First-principles data

With GAM, we obtain for Cs$_2$ZnSnTe$_4$ [I$\bar{4}$2m] a hole effective mass (harmonic mean over directions) of 0.599 mₑ. With DFT-PBEsol, we obtain for a neutral Te-on-Se antisite in SnGe3SeTe3 [Cm] (48-atom cell) a calculated highest occupied to lowest unoccupied eigenvalue gap of 0.144 eV. With DFT-HSE06, we obtain for a neutral gold vacancy in AuInSb [P3m1] (27-atom supercell) a density of states N(E) averaged over approximately E$_F$ ± 0.4 eV of 0.436 states/eV per atom. With DFT-r2SCAN, we obtain for the (010) facet of V$_3$Cu [Cmmm] (film 5.8 angstroms in thickness) a density of states N(E) averaged over approximately E$_F$ ± 0.2 eV of 1.008 states/eV per atom. Calculations on CdHgIn8Sb8Se2 [Cm] with DFT-r2SCAN yield an alloy formation enthalpy from the R3m parent compounds CdIn$_4$Sb$_4$Se and HgIn$_4$Sb$_4$Se of -1.106 meV per atom. Calculations on Zn$_3$SSe$_2$ [I$\bar{4}$m2] with PET-MAD-S 1.6 (machine-learned potential) yield a formation energy per atom of -0.91 eV atom⁻¹. Calculations on the (101) facet of Ba$_5$AgZn$_4$ [P4/mmm] (film 11.8 angstroms in thickness) with BEEF-vdW (remark: doubtful: it includes the strain energy of another functional's geometry) yield a γ$_{surf}$ of 0.59 J/m^2. With MACE-MPA-0 (machine-learned potential), we obtain for HfNiAuAl [P$\bar{3}$m1] a bulk modulus K of 156 GPa. Calculations on Li2ThBr6 [P-31m, trigonal] with MACE-MPA-0+D3(BJ) (machine-learned potential) yield a G$_{Hill}$ of 7.82 GPa, a modulus of elasticity (Hill average) of 19.95 GPa, a stiffness matrix element C11 of 35.04 GPa, a stiffness matrix element C12 of 10.11 GPa, a stiffness matrix element C13 of 5.55 GPa and a stiffness matrix element C33 of 24.22 GPa. Calculations on a neutral scandium vacancy (next to 1 P and 4 S) in Sc$_8$P$_3$S$_4$ [C2/m] (30-atom supercell, elemental reference states) with DFT-PBEsol yield a formation energy of 2.43 eV. With optB88-vdW, we obtain for the (101) surface of Ti5Ru4Rh [P4/mmm] (12.0 Å film) a density of states N(E) averaged over approximately E$_F$ ± 0.2 eV of 0.720 states/eV per atom. Calculations on a neutral Nb-on-Fe antisite in NbFeNiGa [F-43m] (32-atom cell) with DFT-PBEsol (remark: doubtful) yield an average outward breathing displacement of the defect's nearest neighbours of 0.081 Å and a maximum host-atom displacement of 0.097 Å. Calculations on a substitutional nickel impurity at the cobalt site in ScZrRuCo [F$\bar{4}$3m] (1 in every 8 substituted) with BEEF-vdW yield a density of states N(E) averaged over approximately E$_F$ ± 0.4 eV of 0.506 states/eV per atom, an electron spin polarization in an energy window around E$_F$ of 19.20 %, a total spin moment per cell of 2.854 Bohr magnetons and a maximum local spin moment of 0.683 Bohr magnetons. Calculations on a substitutional iodine impurity at the sulfur site (site 4 of 7) in CdZn$_6$S$_7$ [R3m] (1 in every 21 substituted) with DFT-r2SCAN yield a lattice parameter a of 3.893 Å, a c-axis lattice parameter of 67.31 Å, a mean distance between the dopant and its 4 nearest neighbours of 2.791 Å and a per-atom volume change ΔV/V$_0$ of 3.509 %. Calculations on a substitutional magnesium impurity at the scandium site (next to 12 Al, 3 La and 1 Sc) in LaSc$_3$Al$_8$ [Cm] (1 in every 9 substituted) with DFT-PBEsol yield a substitutional energy of 1.02 eV. With DFT-HSE06, we obtain for the (010) surface of GeSi5 [P21/m] (7.7 Å film, hydrogen-capped) a z$_{max}$ − z$_{min}$ of the non-H nuclei in the slab of 5.832 Å and a shortest distance between non-H atoms of 2.341 Å. With DFT-r2SCAN, we obtain for Nb substituting for Si in Heusler MnCo2Si [Fm-3m] (1 in 8) a lattice parameter a of 5.637 Å, a mean distance between the dopant and its 8 nearest neighbours of 2.484 Å and a per-atom volume change ΔV/V$_0$ of 2.851 %. With LDA+SOC, we obtain for Nb4GeC2Sb [P-6m2] a density of states N(E) averaged over approximately E$_F$ ± 0.4 eV of 0.464 states/eV per atom. Calculations on Hg$_3$PI$_3$ [Pm] with DFT-r2SCAN yield a calculated maximum bandgap in the neighbourhood of the Fermi energy of 1.061 eV and a calculated highest occupied to lowest unoccupied eigenvalue gap of 1.061 eV. Calculations on the (100) facet of Rh$_3$Cu [I4/mmm] (film 3.7 angstroms in thickness) with DFT-r2SCAN yield a vacuum work function of 5.07 eV. With DFT-PBEsol, we obtain for the (110) facet of FeCo$_4$Ni$_8$ [C2/m] (film 9.5 angstroms in thickness) a calculated band-gap energy of 0.00 eV. With DFT-PBEsol, we obtain for the (110) facet of Ga$_3$PAs$_2$ [C222$_1$] (film 10.6 angstroms in thickness) a calculated minimum vertical band gap of 1.060 eV. Calculations on BaPdSnSi$_2$ [I4mm] with DFT-HSE06 yield a density of states N(E) averaged over approximately E$_F$ ± 0.4 eV of 0.298 states/eV per atom. With r²SCAN+SOC, we obtain for a neutral He interstitial in V4GeSiN2 [P-6m2] (32-atom cell) a density of states N(E) averaged over approximately E$_F$ ± 0.4 eV of 0.685 states/eV per atom.